DFT results

When a free-standing 2D crystal of BiSbSeTe₂ (R3̄m) (1 layer) is calculated with PBEsol+D3, the hole mass (harmonic mean over directions) is 0.262 m_e.

We ran r²SCAN+D4 on a free-standing 2D crystal of Sb₄Se₅S and found that its hole mass (harmonic mean over directions) is 0.561 m_e.

When Rb2CaZn2Se2S2 (Cm) is calculated with TASK (remark: doubtful), the hole mass (harmonic mean over directions) is 1.013 m_e.

We ran HSE06+D3(BJ) on a free-standing 2D crystal of MnS₂O₆F₂ (P3̄) (1 layer) and found that its hole mass (harmonic mean over directions) is 2.684 m_e and its largest spin moment on one atom is 4.481 μB.

We ran PBEsol on Rb₂Li₄Ac₂BiSb₃ (Cm) and found that its hole mass (harmonic mean over directions) is 0.253 m_e, its shear modulus (Hill average) is 19.11 GPa, its Young's modulus (Hill average) is 45.51 GPa, its highest zone-centre vibration of the computed cell is 350.5 cm⁻¹, its energy of mixing from RbLi2AcBi2 and RbLi2AcSb2 in the P-3m1 structure is 0.713 meV/atom and its Poisson's ratio (Hill average) is 0.191.

We ran HSE06 on NiPt₃O₈ (P3̄m1) and found that its hole mass (harmonic mean over directions) is 1.961 m_e.

When Sr₃SSe₂ (P3̄m1) is calculated with LDA, the hole mass (harmonic mean over directions) is 0.422 m_e.

When Rb2AgCl7 (C2/m) is calculated with MGGAC (remark: doubtful), the hole mass (harmonic mean over directions) is 3.999 m_e.